Computed values

amorphous SiO2 with 1.4 free OH per nm², ligand transfer O* + TaF5 → O-TaF4* + F*, which hands F to a top Si atom (originally bonded to 4 O), 1.45 nm² cell by rev-vdW-DF2//r²SCAN+rVV10 (remark: not checked against measurements; one patch of a glass that a learned potential made; the site is in a strained three-membered ring; the surface is metastable, as it has a lower form) => adsorption energy of the unreacted molecule (negative = exothermic) -1.08 eV, reaction energy from the separated reactants to the product, at the best site found -2.06 eV